a free-standing (111) slab of monoclinic (P21/c) Hf0.5Zr0.5O2 with 5 cation layers (Hf/Zr in alternate layers, double-sided adsorption, 1 HF per side, cell area 49 Å²) was studied in r2SCAN+rVV10 (remark: not checked against measurements; sensitive to the arrangement of H; the k-mesh can miss a band edge), where its VBM depth below the mean vacuum level of the two faces equals 7.62 eV, its mean electron affinity of the two faces equals 3.25 eV and its calculated Eg (counting any surface states) equals 4.37 eV.
Within HSE06 on r2SCAN+rVV10 geometries, a vacuum-separated ZrO2 (001) slab containing 6 cation planes and constructed from the non-centrosymmetric orthorhombic structure (space group Pca2_1) (polar c axis, +3% in-plane biaxial strain, 1 OH⁻ on the P+ face and 1 H⁺ on the P− face per 28 Å²) (remark: this method missed its lab check; sensitive to the arrangement of H; the k-mesh can miss a band edge) is found to have an ionisation energy I from bulk Ev at the surface with positive bound charge of 7.54 eV and a bulk-referenced ionization potential of the negatively polarized surface of 7.00 eV.
a free-standing (011) slab of monoclinic (P21/c) HfO2 with 8 cation layers (37 Å² surface cell, 2 × (one O swapped for 2 F) on each of the top and bottom faces) was studied in one-shot HSE06 on r2SCAN+rVV10 orbitals and geometries (remark: this method missed its lab check; the k-mesh can miss a band edge), where its IP (bulk VBM, average of both sides) equals 10.50 eV.